Simulation summary

* GaB2P3 (space group Cm), neutral phosphorus vacancy defect (site 1 of 6), 24-atom host supercell: r2SCAN total spin magnetic moment of the cell 1 μ_B, largest atomic spin magnetic moment 0.319 μ_B
* rock-salt PbTe (space group Fm-3m), neutral Pb-on-Te antisite, 32-atom cell: PBEsol (remark: doubtful) total spin magnetic moment of the cell 0.244 μ_B, largest atomic spin magnetic moment 0.039 μ_B
* wolframite-type indium vanadate, rhenium on the indium site, sublattice concentration 1/4: MGGAC total spin magnetic moment of the cell 3.991 μ_B, largest atomic spin magnetic moment 1.844 μ_B
* chalcopyrite cadmium tin arsenide, ruthenium on the cadmium site, sublattice concentration 1/8: HSE06 (remark: doubtful) total spin magnetic moment of the cell 0.000 μ_B, largest atomic spin magnetic moment 0.001 μ_B
* MnGa2S3Te (space group P1), Ti substituting for Ga (site 1 of 2), 1 in 10: r2SCAN total spin magnetic moment of the cell 26 μ_B, largest atomic spin magnetic moment 4.361 μ_B
* Ba2ZrCrO6 (barium zirconium chromium oxide) (space group Fm-3m), niobium on the chromium site, sublattice concentration 1/4: HSE06 total spin magnetic moment of the cell 7 μ_B, largest atomic spin magnetic moment 2.359 μ_B
* CdMg4ZnO6 (space group Cm), neutral Mg vacancy (site 1 of 4), 36-atom cell: LDA total spin magnetic moment of the cell 2 μ_B, largest atomic spin magnetic moment 0.422 μ_B
* Mg5VO6 (magnesium vanadium oxide) (space group C2/m), sulfur on the oxygen site (site 2 of 2), sublattice concentration 1/18: BEEF-vdW total spin magnetic moment of the cell 9 μ_B, largest atomic spin magnetic moment 2.600 μ_B
* Al8P2As3Sb3 (space group Cm), neutral arsenic vacancy defect (site 2 of 3), 32-atom host supercell: vdW-DF2 (remark: doubtful) total spin magnetic moment of the cell 0.111 μ_B, largest atomic spin magnetic moment 0.014 μ_B
* Ga7P6As (space group R3m), Ge substituting for Ga (site 6 of 7), 1 in 21: HSE06 (remark: doubtful) total spin magnetic moment of the cell 0.500 μ_B, largest atomic spin magnetic moment 0.060 μ_B
* La4Ti3O12 (lanthanum titanium oxide) (space group R-3), cadmium on the titanium site (site 2 of 2), sublattice concentration 1/6: PBEsol total spin magnetic moment of the cell 2 μ_B, largest atomic spin magnetic moment 0.475 μ_B
* Ba3W2O9 (barium tungsten oxide) (space group R-3c), scandium on the barium site, sublattice concentration 1/6: WC total spin magnetic moment of the cell 1 μ_B, largest atomic spin magnetic moment 0.266 μ_B